{"compound": "Si(111) with a monolayer of H (one on each outermost Si atom)", "system": "etch step (*Si)3Si• + CH2F2(g) → (*Si)3SiF + CH2F(g) (the dangling bond taking F from CH2F2), A_cell = 1.15 nm²", "method": "HSE06-D3(BJ)//r2SCAN+rVV10 with a ωB97M-V cluster correction", "remark": "not checked against measurements", "adsorption energy before reaction (negative if bound) [eV]": -0.16, "reaction energy (from the separated reactants to the separated products) [eV]": -0.61, "reaction energy (from the separated reactants to the adsorbed products, before desorption) [eV]": -0.75, "desorption energy of the gaseous product [eV]": 0.14}
{"compound": "hydroxylated α-cristobalite SiO₂(101) with 4.9 single silanols per nm²", "system": "reaction O-H* + Si(nPr)(OMe)3 → O-Si(nPr)(OMe)2* + MeOH (first ligand exchange), in-plane supercell area 1.63 nm²", "method": "rev-vdW-DF2//r2SCAN+rVV10", "remark": "not checked against measurements", "adsorption energy before reaction (negative if bound) [eV]": -1.00, "reaction energy (from the separated reactants to the separated products) [eV]": -0.71, "reaction energy (from the separated reactants to the separated products, at the best site found) [eV]": -0.87, "reaction energy (from the separated reactants to the adsorbed products, before desorption) [eV]": -1.09, "desorption energy of the gaseous product [eV]": 0.38}
{"compound": "clean Ge(100)-p(2×2) with buckled dimers", "system": "etch step CF4(g) → CF3 (on 1 Ge) + F (on 1 Ge) (CF4 breaking its C-F bond), 1.28 nm² slab cell", "method": "rev-vdW-DF2//r2SCAN+rVV10", "remark": "not checked against measurements", "adsorption energy before reaction (negative if bound) [eV]": -0.15, "reaction energy (from the separated reactants to the product) [eV]": -1.23}
{"compound": "β-Si3N4(0001) with 6.0 NH2 and 6.0 NH per nm²", "system": "etch step (*N)2(*NH)Si(SH) + H2O(g) → (*N)2(*NH)Si(OH) + H2S(g) (H2O replacing SH), 1.50 nm² cell", "method": "r2SCAN+rVV10", "remark": "not checked against measurements", "adsorption energy before reaction (negative if bound) [eV]": -0.42, "reaction energy (from the separated reactants to the separated products) [eV]": -0.67, "reaction energy (from the separated reactants to the adsorbed products, before desorption) [eV]": -1.03, "desorption energy of the gaseous product [eV]": 0.36}